DFT results

Y4SnSbTe2 (space group P2/m) by r²SCAN+rVV10 → theoretical bandgap energy 0.0 eV
VP4 (space group C2/c) by DFT-r2SCAN → shortest P–P distance 2.18 Å, shortest V–P distance 2.37 Å
Ba3BiI3 (space group Pm-3m) by r²SCAN+rVV10 → energy above the convex hull 22 meV/atom, cohesive energy 3.72 eV/atom, density 4.82 g/cm3, ΔEf with SOC -1.763 eV/atom
RhPt3B2 (space group Pm) by DFT-r2SCAN → ε2^inter(0.5 eV) 38, ε2^inter(0.75 eV) 18, ε2^inter(1 eV) 20, ε2^inter(1.25 eV) 19, ε2^inter(1.5 eV) 20, ε2^inter(2 eV) 18
InF (space group Aem2) by r²SCAN+rVV10 → average volume of indium atoms by Bader partitioning 24.8 Å3, average volume of fluorine atoms by Bader partitioning 13.3 Å3
Y2NiCoO6 (space group R-3) by r²SCAN+U → first-order pressure coefficient of the electronic gap -2.2 meV/GPa, theoretical dE_g/d ln V 0.39 eV, theoretical aV (lowest direct gap) 0.14 eV, volume dependence of the magnetic moment, ∂ln m/∂ln V 0.52, modulus of hydrostatic compression 178 GPa
SrAc3Fe4O12 (space group Amm2) by r²SCAN+U → net spin moment 0.0 μB/atom
Pd8Pt2Bi (space group C2/m) by DFT-r2SCAN → average volume of palladium atoms by Bader partitioning 15.2 Å3, average volume of platinum atoms by Bader partitioning 17.0 Å3, average volume of bismuth atoms by Bader partitioning 17.6 Å3
CaSi(PO4)2 (space group C2/m) by r²SCAN shifted to the HSE06 gap → index of refraction along b at a wavelength of 589 nm 1.64, n(589 nm) for E ⊥ bc 1.64, n (E ∥ c, λ = 589 nm) 1.67
PdAgZn14 (space group P4/mmm) by DFT-r2SCAN → C11 139 GPa, C12 79.3 GPa, C13 84.1 GPa, C33 139 GPa, C44 18.1 GPa, C66 28.6 GPa
LiNdGe2 (space group Pnma) by DFT-r2SCAN → shortest Ge–Ge distance 2.51 Å, shortest Li–Ge distance 2.57 Å, shortest Nd–Ge distance 3.08 Å
WCrIr6 (space group P-6m2) by DFT-r2SCAN → W 5d orbital occupancy per atom 4.9, band center ε_5d − EF of occupied W states -4.00 eV, Cr 3d orbital occupancy per atom 5.0, band center ε_3d − EF of occupied Cr states -2.49 eV, Ir 5d orbital occupancy per atom 7.8, band center ε_5d − EF of occupied Ir states -3.99 eV
Tl2ZnSnS4 (space group I-42m) by r²SCAN+rVV10 shifted to the HSE06 gap → refractive index for 589 nm light polarised normal to the c axis 2.94, n (E ∥ c, λ = 589 nm) 3.15
HfTa6Mo2 (space group C2/m) by DFT-r2SCAN → orbital-resolved DOS at EF for Hf 5d (eV⁻¹ per Hf atom) 0.70, orbital-resolved DOS at EF for Ta 5d (eV⁻¹ per Ta atom) 0.87, orbital-resolved DOS at EF for Mo 4d (eV⁻¹ per Mo atom) 0.59
MgIn2F8 (space group C2/m) by DFT-r2SCAN → electron density-of-states effective mass 0.51 m₀, conduction-band effective DOS at 300 K 9.2e+18 cm⁻³, energy separation between the two lowest conduction bands 3.34 eV, mh 5.7 m₀, valence band DOS mass 7.8 m₀, effective valence band density of states (300 K) 5.5e+20 cm⁻³
CaMg2Ti2O7 (space group Imm2) by DFT-r2SCAN → principal EFG component Vzz at the Ca site 1.56 ×10²¹ V/m², ηQ(Ca) 0.01, magnitude of the Ca quadrupole coupling constant 1.54 MHz, highest NQR transition frequency for Ca 0.330 MHz, principal EFG component Vzz at the Mg site -1.82 ×10²¹ V/m², ηQ(Mg) 0.85
Ti2TaSe6 (space group C2/m) by r²SCAN+rVV10 → shortest Ti–Se distance 2.53 Å, shortest Ta–Se distance 2.57 Å
C10H18N4O6 (space group P-1) by r²SCAN+SOC → energy separation of the spin-split valence bands 0.00 meV, valence-band spin-splitting coefficient α 0.00 eV Å, conduction-band spin splitting 0.00 meV, k-linear conduction-band spin-splitting coefficient 0.00 eV Å
K3Ag(SCN)4 (space group P2_1/c) by DFT-HSE06 → theoretical smallest direct band-gap energy Eg,dir 4.83 eV, theoretical Eg^SOC 4.82 eV
C7H3BrFNO3 (space group P2_1) by r²SCAN+rVV10 → CBM effective mass 6.90 m₀
CeTmS3 (space group P2_1/m) by DFT-r2SCAN → E_form -2.4 eV/atom
HfTi2C (space group R-3m) by DFT-r2SCAN → average Hf Bader charge -0.54 e, average Ti Bader charge 1.30 e, average C Bader charge -2.06 e
Sc4ZrRh (space group C2/m) by DFT-r2SCAN → Sc 3d orbital occupancy per atom 1.8, band center ε_3d − EF of occupied Sc states -1.32 eV, Zr 4d orbital occupancy per atom 3.3, band center ε_4d − EF of occupied Zr states -0.97 eV, Rh 4d orbital occupancy per atom 8.4, band center ε_4d − EF of occupied Rh states -2.92 eV
Ti3InB (space group Pm-3m) by DFT-r2SCAN → principal EFG component Vzz at the Ti site -12.2 ×10²¹ V/m², ηQ(Ti) 0.01, magnitude of the Ti quadrupole coupling constant 73.1 MHz, highest NQR transition frequency for Ti 15.7 MHz, principal EFG component Vzz at the In site 0.17 ×10²¹ V/m², ηQ(In) 0.00
C10H14B2CdCl4N2O4 (space group P-1) by r²SCAN+rVV10 → energy above the convex hull 184 meV/atom, cohesive energy 4.69 eV/atom, density 2.07 g/cm3
Li2SO4 (space group Cmcm) by DFT-r2SCAN → Eg (r2SCAN, no SOC) 7.10 eV
FePd6Ag (space group P4/mmm) by DFT-r2SCAN → ε2^inter(3 eV) 10, ε2^inter(5 eV) 4.9
PdIrO4 (space group I4_1md) by DFT-r2SCAN → E_form -0.7 eV/atom
FePt8 (space group I4/mmm) by DFT-r2SCAN → density of states at the Fermi energy including spin-orbit interaction 0.89 per eV per atom, cohesion energy calculated with SO coupling 5.24 eV/atom
9R polytype of BaIrO3 (space group R-3m) by DFT-r2SCAN → density of states at the Fermi energy 0.39 per eV per atom
Li6Ni2O7 (space group P-1) by r²SCAN+U → electron density-of-states effective mass 4.8 m₀, conduction-band effective DOS at 300 K 2.6e+20 cm⁻³, energy separation between the two lowest conduction bands 0.51 eV, mh 3.0 m₀, valence band DOS mass 5.7 m₀, effective valence band density of states (300 K) 3.4e+20 cm⁻³
Au4BrCl3 (space group Cmm2) by r²SCAN+rVV10 → Au 5d orbital occupancy per atom 9.6, occupied Au 5d band center relative to the valence band maximum -3.30 eV, Br 4p orbital occupancy per atom 5.3, occupied Br 4p band center relative to the valence band maximum -3.57 eV, Cl 3p orbital occupancy per atom 5.4, occupied Cl 3p band center relative to the valence band maximum -4.22 eV